optB88-vdW//rev-vdW-DF2 run on transfer of one oxygen atom from HCHO* to the surface, leaving CH2*, on Ru(0001) initially covered with 1.9 Cp rings/nm², A = 1.59 nm² (remark: the same calculation in rev-vdW-DF2 missed its lab check on clean surfaces' barriers; the clean surface's cell may differ in width) finished: ΔEa,app (covered − clean), with gas-phase reference states = 0.04 eV